Calculated properties

| Formula | System | Method | Remark | Binding energy (positive if they attract) (Fermi level at the host's own trapped hole's level) [eV] |
|---|---|---|---|---|
| baddeleyite-type hafnium oxide | Mg–Si defect pair (Mg_Hf–Si_Hf) | hybrid DFT (HSE06) | the host may rearrange around Mg_Hf–Si_Hf(+1); a lower state of Mg_Hf–Si_Hf(+1) may be missing; the host may rearrange around Mg_Hf(+2) | 0.69 |